Calculated properties

formula & symmetry & theory & result \\
\hline
Li5Pt2Si & P-4m2, tetragonal & r²SCAN & color coordinate L* 83; a* (CIELAB colour) 5; b* coordinate in CIELAB colour space 13; C*_ab 14 \\
Ho2Co2Al & Immm, orthorhombic & r²SCAN & V/N 18 Å^3/atom \\
RaYb2Mn2O7 & I4/mmm, tetragonal & r2SCAN+U & formation energy -2.8 eV/atom \\
SrCoTaO5 & C2/c, monoclinic & r2SCAN+U & V/N 14 Å^3/atom \\